acid hydrolysis of the Si–O bond in the SiO2 cluster model Si(OH)3-OSiH3 by aqueous H3O⁺, 1 further explicit water, etchant at 1 mol/L, associative path by PBE0-D3(BJ)/SMD//B3LYP-D4 (remark: this method missed its lab check; with so few waters the separated reactants lie too high, so the etchant seems too reactive) => ΔG of the reactant complex vs. separated reactants (25 °C) 18.1 kJ/mol, Gibbs energy of the addition intermediate at 25 °C measured from the isolated reactants 80.1 kJ/mol, ΔG_PC relative to isolated reactants (T = 25 °C) 44.6 kJ/mol
aqueous cleavage of the Si-C bond of Si(OH)3-CH2SiH3 (a cluster model of SiC or SiCO) by F⁻ with NH4⁺, 3 further explicit waters, etchant at 1 mol/L, its parts already together, associative path by ωB97M-V/C-PCM//B3LYP-D4 (remark: this method missed its lab check) => ΔG of the reactant complex vs. separated reactants (25 °C) 9.9 kJ/mol, Gibbs free energy change at 25 °C from the separated reactants to transition state 1 (Si-F bond-forming step) 46.8 kJ/mol, Gibbs energy of the addition intermediate at 25 °C measured from the isolated reactants 33.1 kJ/mol, ΔG of TS2 vs. separated reactants (Si–C cleavage + H transfer, 25 °C) 133.9 kJ/mol, ΔG_PC relative to isolated reactants (T = 25 °C) -58.6 kJ/mol
aqueous-phase rupture of the Ga–O linkage in Ga(OH)2(H2O)-OGa(OH)2(H2O), a cluster mimicking Ga2O3, by HF2⁻ in the presence of NH4⁺, 3 further explicit waters, etchant at 1 mol/L, its parts already together, a path on which the metal first binds the new group by ωB97M-V/C-PCM//B3LYP-D4 (remark: this method missed its lab check; includes the metal's uptake of water; the metal may hold too few waters; forms with a further bridge, which can be much lower, were left out) => ΔG of the reactant complex vs. separated reactants (25 °C) -12.5 kJ/mol, Gibbs free energy change at 25 °C from the separated reactants to transition state 1 (Ga-F bond-forming step) 13.1 kJ/mol, G_rel of the 1st intermediate (intact bond, new metal-bound group other than H2O, T = 25 °C, referenced to separated reactants) -22.1 kJ/mol, ΔG_TS2 relative to the free reactants (Ga-F bond forming, T = 25 °C) -11.9 kJ/mol, Gibbs free energy of the second intermediate (bond intact, new non-water ligand on the metal) relative to the separated reactants at 25 °C -61.1 kJ/mol, Gibbs free energy of TS3 (Ga-O bond cleavage) relative to the separated reactants at 25 °C -34.8 kJ/mol
the aqueous cleavage of the Si-O bond of Si(OH)3-OSi(OH)3 (a cluster model of SiO2) by HO2⁻ (keeping its O-O bond), 3 further explicit waters, etchant at 1 mol/L, associative path by LC-ωPBE-D3(BJ)/SMD//B3LYP-D4 (remark: this method missed its lab check) => ΔG of the reactant complex vs. separated reactants (25 °C) -21.5 kJ/mol, G(TS1) − G(separated reactants) for Si–O bond formation with H transfer at 25 °C 22.7 kJ/mol, Gibbs energy of the addition intermediate at 25 °C measured from the isolated reactants 0.2 kJ/mol, free energy of the second transition state (Si–O bond breaking) relative to the isolated reactants at 25 °C 41.6 kJ/mol, ΔG_PC relative to isolated reactants (T = 25 °C) 8.7 kJ/mol
V-O bond breaking by OH⁻(aq) in V2O5 modeled as a VO(OH)2-OVO(OH)2 cluster, 3 further explicit waters, etchant at 1 mol/L, hydrolysis by LC-ωPBE-D3(BJ)/SMD//B3LYP-D4 (remark: this method missed its lab check; includes the metal's uptake of water; the metal may hold too few waters; forms with a further bridge, which can be much lower, were left out) => ΔG of the reactant complex vs. separated reactants (25 °C) -55.7 kJ/mol, transition-state Gibbs energy with respect to the separated reactants (V–O scission, 25 °C) -16.2 kJ/mol, ΔG_PC relative to isolated reactants (T = 25 °C) -30.9 kJ/mol
Ge–Ge bond scission by OH⁻ in water for the germanium model cluster GeH(GeH3)2–GeH3, 3 further explicit waters, etchant at 1 mol/L, direct path with no adduct by ωB97M-V/SMD//B3LYP-D4 (remark: this method missed its lab check) => ΔG of the reactant complex vs. separated reactants (25 °C) 29.0 kJ/mol, relative free energy of the post-cleavage intermediate carrying a new group on its center (25 °C, sum of isolated reactants set to zero) 86.5 kJ/mol, relative free energy of the second transition structure (H transfer) at 25 °C, with the sum of the isolated reactants set to zero 115.6 kJ/mol, ΔG_PC relative to isolated reactants (T = 25 °C) 41.1 kJ/mol
neutral Si–N bond hydrolysis in Si(OH)3–NHCH3 (SiCN cluster model) in water, 3 further explicit waters, in pure water, associative path by ωB97M-V/C-PCM//B3LYP-D4 (remark: this method missed its lab check) => ΔG of the reactant complex vs. separated reactants (25 °C) 13.2 kJ/mol, ΔG of the first intermediate (adduct) vs. separated reactants at 25 °C 52.3 kJ/mol, Gibbs free energy of the second intermediate (adduct) relative to the separated reactants at 25 °C -10.8 kJ/mol, Gibbs free energy of TS3 (Si-N bond cleavage) relative to the separated reactants at 25 °C 0.2 kJ/mol, ΔG_PC relative to isolated reactants (T = 25 °C) -31.6 kJ/mol
the aqueous cleavage of the Si-C bond of SiF3-CH3 (a cluster model of a low-k organosilicate) by acid hydrolysis with H3O⁺, no further explicit waters, etchant at 1 mol/L, direct path with no adduct by LC-ωPBE-D3(BJ)/SMD//B3LYP-D4 (remark: this method missed its lab check; with so few waters the separated reactants lie too high, so the etchant seems too reactive) => ΔG of the reactant complex vs. separated reactants (25 °C) 27.3 kJ/mol, Gibbs energy of the transition state relative to the separated reactants (Si-O forms, Si-C breaks and H transfer, 25 °C) 187.5 kJ/mol, ΔG_PC relative to isolated reactants (T = 25 °C) 50.1 kJ/mol
aqueous cleavage of the Si-O bond of Si(CH=CH2)(OH)2-OSiH3 (a cluster model of a low-k film or a silane's monolayer) by water, 3 further explicit waters, in pure water, associative path by r2SCAN-D4/SMD//B3LYP-D4 (remark: this method missed its lab check) => ΔG of the reactant complex vs. separated reactants (25 °C) 6.3 kJ/mol, Gibbs energy of the addition intermediate at 25 °C measured from the isolated reactants 84.5 kJ/mol, ΔG_PC relative to isolated reactants (T = 25 °C) 17.8 kJ/mol
Ga–N bond rupture by aqueous HF attack on the [Ga(OH)3–NH2]⁻ cluster used to model GaN in alkali, 3 further explicit waters, etchant at 1 mol/L, a path on which the metal first binds the new group by LC-ωPBE-D3(BJ)/SMD//B3LYP-D4 (remark: this method missed its lab check; includes the metal's uptake of water; the metal may hold too few waters) => ΔG of the reactant complex vs. separated reactants (25 °C) -63.2 kJ/mol, Gibbs free energy change at 25 °C from the separated reactants to transition state 1 (Ga-F bond-forming step) -48.9 kJ/mol, intermediate free energy referenced to the free reactants (bond not yet broken, entering group other than water bonded to the metal, 25 °C) -74.4 kJ/mol, free energy of the second transition state (Ga–N bond breaking) relative to the isolated reactants at 25 °C -56.1 kJ/mol, ΔG_PC relative to isolated reactants (T = 25 °C) -62.2 kJ/mol
breaking of the Ge-Sn bond in a cluster model of GeSn, Ge(OH)3-SnH3, on reaction with HF in the aqueous phase, 3 further explicit waters, etchant at 1 mol/L, associative path by r2SCAN-D4/SMD//B3LYP-D4 (remark: this method missed its lab check) => ΔG of the reactant complex vs. separated reactants (25 °C) 15.5 kJ/mol, Gibbs free energy change at 25 °C from the separated reactants to transition state 1 (Ge-F bond-forming step) 48.0 kJ/mol, ΔG of the first intermediate (adduct) vs. separated reactants at 25 °C 37.6 kJ/mol, G_rel of intermediate 2 after bond scission and attachment of a new group to the center (25 °C, reference: separated reactants) 110.0 kJ/mol, Gibbs free energy of TS3 (H transfer) relative to the separated reactants at 25 °C 116.3 kJ/mol, ΔG_PC relative to isolated reactants (T = 25 °C) 33.2 kJ/mol
the aqueous cleavage of the Si-O bond of Si(OH)2F-OSi(OH)3 (a cluster model of SiO2) by OH⁻, 3 further explicit waters, etchant at 1 mol/L, associative path by LC-ωPBE-D3(BJ)/SMD//B3LYP-D4 (remark: this method missed its lab check) => ΔG of the reactant complex vs. separated reactants (25 °C) -30.4 kJ/mol, G(TS1) − G(separated reactants) for Si–O bond formation with H transfer at 25 °C -1.2 kJ/mol, Gibbs energy of the addition intermediate at 25 °C measured from the isolated reactants -34.0 kJ/mol, free energy of the second transition state (Si–O bond breaking) relative to the isolated reactants at 25 °C 9.8 kJ/mol, ΔG_PC relative to isolated reactants (T = 25 °C) -14.8 kJ/mol
the aqueous oxidation of the Si-Si bond of Si(SiH3)2(OH)-SiH3 (a cluster model of silicon) by HO2⁻, 2 further explicit waters, etchant at 1 mol/L, multistep oxidation by r2SCAN-D4/SMD//B3LYP-D4 (remark: this method missed its lab check) => ΔG of the reactant complex vs. separated reactants (25 °C) -13.2 kJ/mol, Gibbs free energy change at 25 °C from the separated reactants to transition state 1 (Si-O bond-forming step) 16.7 kJ/mol, Gibbs energy of the addition intermediate at 25 °C measured from the isolated reactants -4.0 kJ/mol, G(TS2) − G(separated reactants) for Si–O bond making, Si–Si and O–O bond breaking and H transfer at 25 °C -13.6 kJ/mol, ΔG_PC relative to isolated reactants (T = 25 °C) -521.9 kJ/mol
the aqueous cleavage of the Si-H bond of Si-H on the dimer of a nine-atom cage cut from Si(100) and capped with H (a cluster model of silicon) by F⁻, 3 further explicit waters, etchant at 1 mol/L, associative path by ωB97M-V/C-PCM//B3LYP-D4 (remark: this method missed its lab check) => ΔG of the reactant complex vs. separated reactants (25 °C) 38.9 kJ/mol, G(TS1) − ΣG(isolated reactants) at 25 °C (Si–O bond formation and 2 H transfers) 95.9 kJ/mol, ΔG of the first intermediate (adduct) vs. separated reactants at 25 °C 88.3 kJ/mol, Gibbs energy of the second transition state relative to the separated reactants (Si-F forms, Si-O breaks and 3 H transfers, 25 °C) 141.9 kJ/mol, Gibbs free energy of the second intermediate (adduct) relative to the separated reactants at 25 °C 44.2 kJ/mol, Gibbs energy of the third transition state relative to the separated reactants (Si-H breaks and H transfer, 25 °C) 136.9 kJ/mol
aqueous cleavage of the Ge-Ge bond of Ge(GeH3)(OH)2-GeH3 (a cluster model of germanium) by two HF, 3 further explicit waters, etchant at 1 mol/L, its parts already together, associative path by r2SCAN-D4/SMD//B3LYP-D4 (remark: this method missed its lab check) => ΔG of the reactant complex vs. separated reactants (25 °C) 12.2 kJ/mol, Gibbs energy of the addition intermediate at 25 °C measured from the isolated reactants 44.8 kJ/mol, TS2 free energy relative to the sum of the isolated reactants (Ge-Ge breaking, transfer of 3 H, T = 25 °C) 135.2 kJ/mol, ΔG_PC relative to isolated reactants (T = 25 °C) -2.4 kJ/mol
aqueous oxidation of the Si-Si bond of Si(OH)3-SiH2BH3⁻ (a cluster model of boron-doped silicon) by H2O2, 3 further explicit waters, etchant at 1 mol/L, multistep oxidation by ωB97M-V/C-PCM//B3LYP-D4 (remark: this method missed its lab check) => ΔG of the reactant complex vs. separated reactants (25 °C) 15.7 kJ/mol, G(TS1) − ΣG(isolated reactants) at 25 °C (Si–O bond formation and 2 H transfers) 100.1 kJ/mol, Gibbs energy of the addition intermediate at 25 °C measured from the isolated reactants 100.4 kJ/mol, Gibbs free energy of TS2 (Si–O bond formation, Si–Si and O–O bond cleavage, 2 H transfers) relative to the separated reactants at 25 °C 130.4 kJ/mol, ΔG_PC relative to isolated reactants (T = 25 °C) -540.2 kJ/mol
Si–N bond cleavage by aqueous OH⁻ in the silicon nitride cluster model Si(NHSiH3)2(NH2)-NHSiH3, 3 further explicit waters, etchant at 1 mol/L, associative path by PBE0-D3(BJ)/SMD//B3LYP-D4 (remark: this method missed its lab check) => ΔG of the reactant complex vs. separated reactants (25 °C) 27.4 kJ/mol, Gibbs free energy change at 25 °C from the separated reactants to transition state 1 (Si-O bond-forming step) 57.6 kJ/mol, ΔG of the first intermediate (adduct) vs. separated reactants at 25 °C 33.3 kJ/mol, relative free energy of the second transition structure (H transfer) at 25 °C, with the sum of the isolated reactants set to zero 55.1 kJ/mol, Gibbs free energy of the second intermediate (adduct) relative to the separated reactants at 25 °C 54.7 kJ/mol, ΔG_PC relative to isolated reactants (T = 25 °C) -27.4 kJ/mol
the aqueous cleavage of the Si-H bond of Si(AsH2)(SiH3)(OH)-H (a cluster model of silicon with arsenic) by F⁻, 3 further explicit waters, etchant at 1 mol/L, associative path by ωB97M-V/C-PCM//B3LYP-D4 (remark: this method missed its lab check) => ΔG of the reactant complex vs. separated reactants (25 °C) 23.1 kJ/mol, Gibbs free energy change at 25 °C from the separated reactants to transition state 1 (Si-F bond-forming step) 32.6 kJ/mol, ΔG of the first intermediate (adduct) vs. separated reactants at 25 °C 16.4 kJ/mol, free energy of the second transition state (Si–H bond breaking) relative to the isolated reactants at 25 °C 79.7 kJ/mol, G_rel of intermediate 2 after bond scission and attachment of a new group to the center (25 °C, reference: separated reactants) 67.3 kJ/mol, ΔG_PC relative to isolated reactants (T = 25 °C) -53.7 kJ/mol
wet-etch step in which HF and H3O⁺ in water jointly break the Ge-O bond of the GeO2 cluster model Ge(OH)3-OGeH3, 3 further explicit waters, etchant at 1 mol/L, its parts already together, associative path by ωB97M-V/SMD//B3LYP-D4 (remark: this method missed its lab check) => ΔG of the reactant complex vs. separated reactants (25 °C) 20.4 kJ/mol, G(TS1) − ΣG(isolated reactants) at 25 °C (Ge–F bond formation and 2 H transfers) 37.6 kJ/mol, ΔG of the first intermediate (adduct) vs. separated reactants at 25 °C 6.1 kJ/mol, Gibbs free energy of TS2 (2 H transfers) relative to the separated reactants at 25 °C 16.4 kJ/mol, Gibbs free energy of the second intermediate (adduct) relative to the separated reactants at 25 °C 1.3 kJ/mol, Gibbs free energy of TS3 (Ge-O bond cleavage) relative to the separated reactants at 25 °C 26.4 kJ/mol
aqueous Si-Br bond breaking on post-halogen-etch Si (SiH(SiH3)2-Br cluster) with HF as the attacking species, 3 further explicit waters, etchant at 1 mol/L, direct path with no adduct by r2SCAN-D4/SMD//B3LYP-D4 (remark: this method missed its lab check) => ΔG of the reactant complex vs. separated reactants (25 °C) 31.4 kJ/mol, ΔG_PC relative to isolated reactants (T = 25 °C) -16.4 kJ/mol
the aqueous oxidation of the Ge-Si bond of Ge(GeH3)2(OH)-SiH3 (a cluster model of SiGe) by peracetic acid, 3 further explicit waters, etchant at 1 mol/L, multistep oxidation by LC-ωPBE-D3(BJ)/SMD//B3LYP-D4 (remark: this method missed its lab check) => ΔG of the reactant complex vs. separated reactants (25 °C) 13.0 kJ/mol, ΔG of the pre-cleavage intermediate measured from the separated reactants at 25 °C 60.5 kJ/mol, Gibbs energy of the second transition state relative to the separated reactants (Ge-O forms, Ge-Si breaks and O-O breaks, 25 °C) 87.3 kJ/mol, ΔG_PC relative to isolated reactants (T = 25 °C) -428.0 kJ/mol
aqueous cleavage of the B-O bond of B(OH)2-OSi(OH)3 (a cluster model of borosilicate glass) by HF2⁻ with NH4⁺, 3 further explicit waters, etchant at 1 mol/L, its parts already together, associative path by ωB97M-V/C-PCM//B3LYP-D4 (remark: this method missed its lab check) => ΔG of the reactant complex vs. separated reactants (25 °C) 24.8 kJ/mol, Gibbs free energy change at 25 °C from the separated reactants to transition state 1 (B-F bond-forming step) 45.7 kJ/mol, ΔG of the first intermediate (adduct) vs. separated reactants at 25 °C 21.6 kJ/mol, Gibbs free energy of TS2 (2 H transfers) relative to the separated reactants at 25 °C 31.1 kJ/mol, Gibbs free energy of the second intermediate (adduct) relative to the separated reactants at 25 °C 23.8 kJ/mol, Gibbs free energy of TS3 (B-O bond cleavage) relative to the separated reactants at 25 °C 37.3 kJ/mol
aqueous oxidation of the Ge-Ge bond of GeH2(GeH3)-GeH3 (a cluster model of germanium) by H2O2 with HCl, 3 further explicit waters, etchant at 1 mol/L, its parts already together, one-step oxidation by PBE0-D3(BJ)/SMD//B3LYP-D4 (remark: this method missed its lab check) => ΔG of the reactant complex vs. separated reactants (25 °C) 25.2 kJ/mol, Gibbs energy of the transition state relative to the separated reactants (2 Ge-O bonds form, Ge-Ge breaks, O-O breaks and H transfer, 25 °C) 137.6 kJ/mol, ΔG_PC relative to isolated reactants (T = 25 °C) -323.5 kJ/mol
reaction of HF with the arsenic-doped oxide model cluster Si(OH)3-OAs(OH)2 in water that breaks the Si–O bond, 3 further explicit waters, etchant at 1 mol/L, associative path by r2SCAN-D4/SMD//B3LYP-D4 (remark: this method missed its lab check) => ΔG of the reactant complex vs. separated reactants (25 °C) 8.7 kJ/mol, Gibbs free energy change at 25 °C from the separated reactants to transition state 1 (Si-F bond-forming step) 40.7 kJ/mol, Gibbs energy of the addition intermediate at 25 °C measured from the isolated reactants 23.9 kJ/mol, Gibbs free energy of TS2 (Si–O bond cleavage with H transfer) relative to the separated reactants at 25 °C 29.0 kJ/mol, ΔG_PC relative to isolated reactants (T = 25 °C) -10.7 kJ/mol